DFT results

Y₂CuTe in R3m was studied in PET-OMat-S (machine-learned potential), where its E_f equals -0.72 eV atom⁻¹. Within DFT (PBEsol), RbSbTe2 in R3m is found to have an E_f of -0.49 eV atom⁻¹. Within WC, Ca4Mg2SSe5 in C2/m (remark: doubtful: it includes the strain energy of another functional's geometry) is found to have an E_f of -1.80 eV atom⁻¹. Within DFT (PBEsol), Ca₄N₂BrI in R3̄m is found to have an E_f of -1.44 eV atom⁻¹. Within DFT (PBEsol), Ba6InGaO10 in I-42m is found to have an E_f of -2.25 eV atom⁻¹. Cs₃RbNi₂O₄ in Amm2 was studied in r²SCAN+rVV10, where its E_f equals -1.33 eV atom⁻¹. Within DFT (PBEsol), CsKSe in P4₂/mmc is found to have an E_f of -1.05 eV atom⁻¹. Within HSE06 hybrid DFT, LaMn₂O₆ in P3̄1m is found to have an E_f of -2.01 eV atom⁻¹. Within vdW-DF2, BaSrCdBr6 in Imm2 is found to have an E_f of -2.09 eV atom⁻¹. AgCu₂Al in P6̄m2 was studied in TPSS (remark: doubtful: it includes the strain energy of another functional's geometry), where its E_f equals -0.03 eV atom⁻¹. Within DFT-LDA, YInOSe2 in P4/nmm is found to have an E_f of -1.92 eV atom⁻¹. Cu₂HOCl in P4mm was studied in RPA@r²SCAN, where its E_f equals -0.58 eV atom⁻¹. Within PET-OMat-S (machine-learned potential), W₃N in P6₃22 is found to have an E_f of -0.06 eV atom⁻¹. Ga₃AlSb₃N in Pmm2 was studied in PET-OMat-S (machine-learned potential), where its E_f equals -0.07 eV atom⁻¹. Within MACE-MPA-0 (machine-learned potential), Ba₂TlInBr₅Cl in P1 is found to have an E_f of -1.80 eV atom⁻¹. Cs₂PbSe₂O₈ in R3̄m was studied in rVV10 (remark: doubtful: it includes the strain energy of another functional's geometry), where its E_f equals -1.30 eV atom⁻¹. Within PET-OMAD-S (machine-learned potential), HgZn₃S₄ in P3m1 is found to have an E_f of -0.64 eV atom⁻¹. Pd₂Ag₃ in C2/m was studied in r²SCAN+D3(BJ)+SOC (remark: doubtful: it includes the strain energy of another functional's geometry), where its E_f equals -0.08 eV atom⁻¹. Within LAK, GePb₃SiC₄Sn in P1 (remark: doubtful: it includes the strain energy of another functional's geometry) is found to have an E_f of 0.97 eV atom⁻¹. SnGe4Pb7 in P3m1 was studied in DFT (PBEsol), where its E_f equals 0.19 eV atom⁻¹. Within DFT (PBEsol), MgGeAs2 in Pna21 is found to have an E_f of -0.23 eV atom⁻¹. Within DFT (PBEsol), InAl2Ga2PAs4 in Cm is found to have an E_f of -0.35 eV atom⁻¹. AgCuGa₄ in P4/mmm was studied in WC (remark: doubtful: it includes the strain energy of another functional's geometry), where its E_f equals -0.05 eV atom⁻¹. AgCuAl in P3̄m1 was studied in HSE06 hybrid DFT, where its E_f equals -0.08 eV atom⁻¹. HfO2 in Pbcn was studied in MACE-MPA-0 (machine-learned potential), where its E_f equals -3.72 eV atom⁻¹. When HfO2 (phase not stated) is measured, the formation enthalpy is -3.849 eV/atom (298 K). Cu3Ga2Al in P4/mmm was studied in DFT (PBEsol), where its E_f equals -0.07 eV atom⁻¹. Mg₃CdTe₂S₂ in Cmm2 was studied in DFT (PBEsol), where its E_f equals -0.93 eV atom⁻¹. Ti₄C₂AsP in P6̄m2 was studied in SCAN, where its E_f equals -1.09 eV atom⁻¹. Within r2SCAN meta-GGA, Sc₂O in P3̄m1 is found to have an E_f of -2.11 eV atom⁻¹. Within PET-OMAD-S (machine-learned potential), ScIn2N3 in Imm2 is found to have an E_f of -0.58 eV atom⁻¹. Within PET-OMAD-S (machine-learned potential), Pd₃PtAl₈ in Pm3̄m is found to have an E_f of -0.66 eV atom⁻¹. Within PET-OMat-S (machine-learned potential), TaPd₂Cu in I4/mmm is found to have an E_f of -0.32 eV atom⁻¹.